Within HSE06 ΔSCF on r2SCAN geometries, a Li atom occupying an In lattice site (Li<sub>In</sub>) in bixbyite In<sub>2</sub>O<sub>3</sub> (Ia-3, no. 206) (charge -2, on the In site with 6 O at 2.13 to 2.23 Å, atom: O with 1 Li at 2.06 Å and 3 In at 2.13 to 2.17 Å, 2.1 Å from the defect) (remark: such values missed their lab check) is found to have a core-level O 1s binding-energy shift (relative to the perfect crystal) of -1.31 eV. Within CCSD(T)//ωB97X-D3(BJ), the gas-phase dissociation WS → W + S (remark: not checked against measurements; some of this molecule's thresholds have a large triples correction; includes a large, rough spin-orbit shift; a ground state's spin is unsure) is found to have a bond dissociation energy at 0 K of 5.15 eV. Within rev-vdW-DF2//r2SCAN+rVV10, the ligand transfer F* + AlCl(CH3)2 → Cl* + AlF(CH3)2, which hands Cl to a top Al atom (originally bonded to 5 F) on amorphous-state AlF<sub>3</sub> (in-plane supercell area: 1.39 nm2) (remark: r2SCAN+rVV10 missed its lab check on barriers; a higher saddle may lie on the way; a lower path may exist; one site of one small amorphous model; the barrier may be largely the molecule's release from another site) is found to have an activation barrier (from the adsorbed state) of 0.92 eV, a transition-state energy (relative to the separated reactants) of -0.92 eV, a reverse barrier (from the adsorbed products) of 0.09 eV and an overall barrier (largest rise from any state to a later one, desorption included) of 1.93 eV. BuNH2 adsorbed on hydroxylated α-Al2O3(0001), with 15.3 bridging OH per nm² (coverage 0.73 per nm², intact) was studied in ωB97M-V//r2SCAN+rVV10 (remark: not checked against measurements), where its adsorption energy (negative if bound) equals -0.80 eV. Within PBE0-D3(BJ)//ωB97X-D3(BJ), gaseous SiH2FI (name: fluoroiodosilane) (remark: not checked against measurements) is found to have an adiabatic electron affinity of 0.56 eV and an anion vertical detachment energy of 2.43 eV. the O adatom defect in free-standing monolayer MoS<sub>2</sub> (2H phase) was studied in r2SCAN+rVV10 (remark: not checked against measurements), where its binding energy of the free neutral atom to the sheet (positive if bound) equals 3.40 eV. Within LAK on r2SCAN geometries, an H atom (of a hydroxyl; nearest O at 0.973 and 1.94 Å; its O has Ga at 1.91 Å (which has 5 O), In at 2.18 Å (5 O)) at interstitial H (charge -1; as a hydroxyl; nearest metals Ga at 2.4 Å, In at 2.8 Å, In at 2.8 Å, Ga at 2.9 Å and Zn at 2.9 Å) in amorphous InGaZnO4 of low density (5.53 g/cm³) (remark: such values missed their lab check, which had only other elements; a learned potential made the glass; it may ionize in a larger cell; metals trap two of the electrons, and in HSE06 such forms are almost never as stable as charge +1; includes a lasting rearrangement of the glass) is found to have a quadrupole coupling C_Q of ²H of 0.271 MHz and a field-gradient asymmetry η of 0.04. solid Ru(C12H12) (C12H12 has SMILES c1c[cH-]c(CCc2ccc[cH-]2)c1) (molecular crystal, space group Pbca, 8 formula units per primitive cell, hypothetical packing copied from the Fe analogue) was studied in r2SCAN+rVV10//rev-vdW-DF2 (remark: the same calculation in rev-vdW-DF2 missed its lab check on differences between like compounds), where its static sublimation energy (no vibrations) equals 98.2 kJ/mol and its sublimation enthalpy at 298 K (estimated as the static energy minus 2RT) equals 93.3 kJ/mol. The reaction Ru(EtCp)2 → C14H17Ru* + H* (by C-H scission; Ru(EtCp)2 = bis(ethylcyclopentadienyl)ruthenium) at a full inhibitor layer of methoxytrimethylsilane (bound by SiMe3(OMe) → SiC4H11O* + ½ H2; 2.5 per nm²), less one molecule per cell, on clean Ru(0001) (1.57 nm² periodic slab model) was studied in r2SCAN+rVV10 (remark: not checked against measurements; a higher saddle may lie on the way), where its transition-state energy (relative to the separated reactants) equals -0.21 eV, its activation barrier (from the adsorbed state) equals 0.90 eV and its shift of the transition-state energy by the inhibitor (inhibited less uninhibited surface, each at its best site) equals 2.08 eV. Within RPBE, the TiC(100)-supported Au_3 cluster (bare support) (minimum-energy configuration found, non-reacted with the surface) (remark: the same calculation in r2SCAN+rVV10 missed its lab check) is found to have a binding energy per atom against isolated adatoms (positive if bound) of 0.62 eV, an energy to detach one atom as an isolated adatom of 0.96 eV, an energy per atom relative to the bulk metal of 0.31 eV and a binding energy per atom against free atoms (positive if bound) of 2.15 eV. Within rev-vdW-DF2, an ordered monolayer of the carboxylic acid C7H6O2 (R-COOH → RCOO* + H*, R = phenyl, H* on a surface anion) on clean (-111) surface of monoclinic HfO<sub>2</sub> (coverage 2.29 molecules nm⁻², 1 per surface cell) (remark: this kind of calculation missed its lab check; such tilts were far too large) is found to have a tilt of the tails from the surface normal of 14 degrees. CH<sub>3</sub>I adsorbed on the Al-terminated Al<sub>3</sub>Ta(110) surface was studied in r2SCAN+rVV10//rev-vdW-DF2 (remark: the same calculation in rev-vdW-DF2 missed its lab check on binding energies), where its harmonic free energy of adsorption at 10 Pa (200 °C) equals 0.61 eV, its harmonic free energy of adsorption at 10 Pa (300 °C) equals 0.82 eV and its harmonic free energy of adsorption at 10 Pa (400 °C) equals 1.03 eV.